First-principles data

crystal	case	theory	remark	E_act vs. separately adsorbed reactants [eV]
the reaction Al(CH3)3* + MoO2Cl2* → Al(CH3)3Cl* + MoO2Cl* on Mo(111)	-	rev-vdW-DF2	this method missed its lab check; only an estimate, as no saddle converged	2.07
reaction Ru(tmm)* + O* → Ru* + CH2C(CH2)CH2O* on Ru(10-11)	tmm: trimethylenemethane	rev-vdW-DF2	this method missed its lab check; the saddle is only one stage's, and another may be higher; DFT didn't follow the whole path	2.18
reaction Rh(C2H4)2(acac)* + O* → Rh(CH3C(O)CHC(CH2)O)(C2H4)2* + OH* on Rh(211)	acac: acetylacetonate	r2SCAN+rVV10//rev-vdW-DF2	the same calculation in rev-vdW-DF2 missed its lab check; the slab's lower magnetic state isn't used	0.92